Calculated properties

α-cristobalite SiO₂(101) with a single-silanol density of 4.9 nm⁻², reaction O-SiH2(NEt2)* + N2H4 → O-SiH2(NHNH2)* + HNEt2 (co-reactant's ligand exchange; following O-H* + SiH2(NEt2)2 → O-SiH2(NEt2)* + HNEt2; the grafted Si is bonded to one O of the surface), A_cell = 1.63 nm² by transition-state theory on HSE06-D3(BJ)//r2SCAN+rVV10 with a ωB97M-V cluster correction (remark: r2SCAN+rVV10 missed its lab check on barriers; a higher saddle may lie on the way; the products lie above the transition state) => log10 of the rate constant of crossing the barrier in s⁻¹ (from the adsorbed state, 300 °C) 3.8, log10 of the rate constant of crossing the barrier in s⁻¹ (from the adsorbed state, 400 °C) 4.9
amorphous Al2O3 with 7.2 F per nm², ligand transfer F* + Al(C2H5)3 → C2H5* + AlF(C2H5)2, which hands C2H5 to a top Al atom (originally bonded to 2 O and 2 F), 1.11 nm² cell by transition-state theory on HSE06-D3(BJ)//r2SCAN+rVV10 (remark: r2SCAN+rVV10 missed its lab check on barriers; a higher saddle may lie on the way; one patch of a glass that a learned potential made; the products lie above the transition state; the surface is metastable, as it has a lower form) => log10 of the rate constant of crossing the barrier in s⁻¹ (from the adsorbed state, 150 °C) 4.8, log10 of the rate constant of crossing the barrier in s⁻¹ (from the adsorbed state, 250 °C) 6.3, log10 of the rate constant of crossing the barrier in s⁻¹ (from the adsorbed state, 350 °C) 7.2
hydrogen-terminated Si(001)-2×1 surface, reaction Ga(CH3)3(g) + H* → Ga(CH3)2* + CH4(g) (exchange with a surface group; the two bonds swap partners) at a surface Ge atom next to Si, A_cell = 2.36 nm² by transition-state theory on rev-vdW-DF2//r2SCAN+rVV10 (remark: not checked against measurements) => log10 of the rate constant of crossing the barrier in s⁻¹ (from the adsorbed state, 800 °C) 8.4, log10 of the rate constant of crossing the barrier in s⁻¹ (from the adsorbed state, 1000 °C) 9.0
(0001) face of β-Si₃N₄ bearing 6.0 NH₂ and 6.0 NH per 100 Å², reaction N-SiH(NH2)2* + NH3 → N-Si(NH2)3* + H2 (co-reactant's ligand exchange; following N-H* + SiH2Cl2 → N-SiH2Cl* + HCl and then N-SiH2Cl* + NH3 → N-SiH2(NH2)* + HCl and then N-SiH2(NH2)* + NH3 → N-SiH(NH2)2* + H2; the grafted Si is bonded to one NH of the surface), A_cell = 1.50 nm² by transition-state theory on HSE06-D3(BJ)//r2SCAN+rVV10 with a CCSD(T) cluster correction (remark: r2SCAN+rVV10 missed its lab check on barriers; a higher saddle may lie on the way) => log10 of the rate constant of crossing the barrier in s⁻¹ (from the adsorbed state, 300 °C) -4.1, log10 of the rate constant of crossing the barrier in s⁻¹ (from the adsorbed state, 400 °C) -1.8
Ge(111) with a single hydrogen atom chemisorbed on each first-layer germanium atom, etch step (*Ge)SiCl3 + HF(g) + H2O(g) → *GeH + H2O(g) + SiCl3F(g) (HF breaking the last Si-Ge back bond, with H2O as the proton's relay), A_cell = 1.25 nm² by transition-state theory on rev-vdW-DF2//r2SCAN+rVV10 (remark: r2SCAN+rVV10 missed its lab check on barriers) => log10 of the rate constant of crossing the barrier in s⁻¹ (from the adsorbed state, 25 °C) -14.5, log10 of the rate constant of crossing the barrier in s⁻¹ (from the adsorbed state, 250 °C) -4.0, log10 of the rate constant of crossing the barrier in s⁻¹ (from the adsorbed state, 600 °C) 1.5
Si(100)-(2×1) with one Si–OH and one Si–H on every dimer (same-side OH ordering along the row), reaction O-H* + O-SiH3* → (O)2SiH2* + H2 (later ligand exchange; following O-H* + SiH3(NiPr2) → O-SiH3* + HNiPr2; the grafted Si is bonded to one O of the surface), A_cell = 1.18 nm² by transition-state theory on RPBE//r2SCAN+rVV10 (remark: r2SCAN+rVV10 missed its lab check on barriers; may be largely strain) => log10 of the rate constant of crossing the barrier in s⁻¹ (100 °C) -10.9, log10 of the rate constant of crossing the barrier in s⁻¹ (200 °C) -6.3, log10 of the rate constant of crossing the barrier in s⁻¹ (300 °C) -3.3, log10 of the rate constant of crossing the barrier in s⁻¹ (400 °C) -1.1